Computed values

| Formula | Space group | System | Theory | Remark | Result |
|---|---|---|---|---|---|
| bare Al(111) slab | - | surface Al atom (bonded to 9 Al, and to Mo of the adsorbate; 0.3 Å below the adsorbate-free surface's top heavy atom) beside the adsorbed product of the step MoF6 → MoF5* + F*, θ = 0.91 nm⁻² | r²SCAN on r²SCAN+rVV10 geometries | the product may have lower forms | initial-state Bader charge of Al (no core hole) -0.41 e; net Bader charge of the core-ionized aluminum atom, core-hole charge included -1.99 e |
| gaseous Mo(CO)(PH3) | - | name: carbonyl(phosphine)molybdenum | r²SCAN-D4//ωB97X-D3(BJ) | not checked against measurements; a ground state's spin is unsure; the neutral has a lower form | IP_vert 6.64 eV; adiabatic IP 6.07 eV; vertical EA 0.76 eV; adiabatic EA with rearrangement of the anion 2.31 eV |
| α-quartz SiO2 | P3221 | C on Si's site next to interstitial H, charge 0, spin 1/2, about C1 symmetry, nucleus: H with 1 O at 0.96 Å, part of the defect, 2.52 Å from the atom with the most spin | DD-PBE0 on HSE06 geometries | this charge is never the stable one | A_iso(¹H) -0.24 MHz; ¹H anisotropic hyperfine constant b (A∥ = a + 2b) 2.76 MHz; N↑ − N↓ in the atom's Voronoi cell 0.004 electrons |
| gas-phase reaction MoO2Br2 + cyclo[NHSiH2NHSiH2] → MoO(cyclo[NSiH2NHSiH2])(OH)Br2 | - | second reactant: a molecular model of a silazane ring of two Si; surface modeled: silicon nitride | ωB97X-D3(BJ) | a structure keeps a stray imaginary mode | second reactant's reacting H–N bond length 1.00 Å; MBO(H–N) for the reacting bond in the second reactant 0.96 |
| gas-phase ion-pair formation e⁻ + AlCl(OiPr) → Al(OiPr)⁺ + Cl⁻ + e⁻ | - | - | CCSD(T)//ωB97X-D3(BJ) | not checked against measurements | thermochemical threshold at 0 K 7.99 eV |
| regular Si-Si bond with added O near the interface of nitrided SiO2 on Si(001) | - | distance from interface 1 into the Si: 1.2 Å | DFT-HSE06 | one site in one model; not checked against measurements | binding energy with respect to atomic O (positive = exothermic binding), q = 0 → 0 7.02 eV; energy required to remove O as a free atom with E_F at the top of the Si valence band 7.02 eV; energy required to remove O as a free atom with E_F at the center of the Si bandgap 7.02 eV; BE relative to gas-phase atomic O (E_C − E_F = 0 in Si, positive = favorable binding) 7.02 eV |
| polar orthorhombic (Pca21) HfO₂ with La on 6.25% of the cation sites and Mo on 3.12% of the cation sites | - | zero pressure, one Hf₂₉La₂MoO₆₄ SQS | r²SCAN+rVV10 | not checked against measurements | a-axis length 5.265 Å; unit-cell dimension along the b axis 5.062 Å; c 5.082 Å |
| gas-phase dissociative ionization e⁻ + InEt2Cl → InEtCl⁺ + C2H5 + 2 e⁻ | - | - | CCSD(T)//ωB97X-D3(BJ) | not checked against measurements | thermochemical threshold at 0 K 9.29 eV |